| Formula | Case | Functional | Remark | Wavenumber of the imaginary mode with the remaining glass immobilised [cm^-1] | Si(attacked)–Si(leaving) distance [Å] | Separation between the Si under attack and the incoming molecule's attacking H [Å] | H(attacking)–H(transferred) distance [Å] | Distance between the leaving Si and the transferred H [Å] |
|---|---|---|---|---|---|---|---|---|
| hydrogenated amorphous silicon carbide (SiC:H) with 42% H (modelled as Si40C44H60) | reaction Si-Si + H2 → Si-H + H-Si of one molecule with one Si-Si bond, at one 2.49 Å bond picked for a low product, with the attacked Si bonded to 3 C and 1 Si, and the leaving Si to 1 H, 2 C and 1 Si at angles of 96°, 107° and 119° to the bond, at the transition state | r2SCAN+rVV10 | the glass is a bond-switching model; other bonds change too | 1110 | 2.81 | 1.66 | 1.05 | 1.89 |